r²SCAN with HSE06 band edges gives RhO2 on InAlP2(001) (remark: this method failed its lab check) an electron barrier of 1.59 eV and a hole barrier of 0.64 eV.

r²SCAN+rVV10 with HSE06 band edges gives Ccce AuSn₄(010) deposited on Pnnm FeSe₂(010) (remark: this method failed a lab check: a barrier's change between two metals on one substrate) an electron barrier of 1.04 eV and a hole barrier of 0.51 eV.

r²SCAN with hybrid band edges gives a film of amorphous YN₀.₃₉O₀.₉₁ on GaN (remark: a learned potential made the glass; this method failed a lab check: barrier for electrons) an electron barrier of 0.59 eV.

r²SCAN+rVV10 with HSE06 band edges gives Pm3̄m Ba₃SnO(110) deposited on R3̄ Ba₂BiSbO₆(101̄4) (remark: this method failed a lab check: a barrier's change between two metals on one substrate) an electron barrier of 0.23 eV.

r²SCAN+rVV10 with HSE06 band edges gives P4/mmm TiAl(101) on R3c BiAlO3(11-20) (remark: this method failed a lab check: a barrier's change between two metals on one substrate) an electron barrier of 0.70 eV.

r²SCAN+rVV10 with HSE06 band edges predicts that monolayer BiOCl on Rh(111) (remark: this method failed a lab check: a barrier's change between two contacts, against spectra) has an electron barrier of -0.212 eV.

r²SCAN+rVV10 with HSE06 band edges predicts that Fm3̄m TaC(100) deposited on Pnma BaH₂(011) (remark: this method failed a lab check: a barrier's change between two metals on one substrate) has an electron barrier of 0.58 eV.

r²SCAN with HSE06 band edges gives Cu on InGaAs2(110) (remark: this method failed a lab check: a barrier's change between two contacts on one III–V crystal; this method failed a lab check: a barrier's change between two nitrides or other such compounds on Si or Ge) an electron barrier of 0.01 eV.

r²SCAN+rVV10 with HSE06 band edges gives the In(001)/ML BiOBr junction (remark: this method failed a lab check: a barrier's change between two contacts, against spectra) an electron barrier of -0.456 eV.

r²SCAN+rVV10 with HSE06 band edges predicts that Fd3̄m HfMo₂(100) deposited on Pnma Cd₂GeAs₄(001) (remark: this method failed a lab check: a barrier's change between two metals on one substrate) has an electron barrier of 0.49 eV and a hole barrier of 0.24 eV.

r²SCAN with hybrid band edges gives a film of amorphous Sr₀.₉Nb₀.₁O₁.₁₅ on GaP (remark: a learned potential made the glass; this method failed its lab check) an electron barrier of 0.679 eV.

r²SCAN with HSE06 band edges predicts that TaN on β-Ga2O3(-201) (remark: this method failed its lab check) has an electron barrier of 0.31 eV and a hole barrier of 3.88 eV.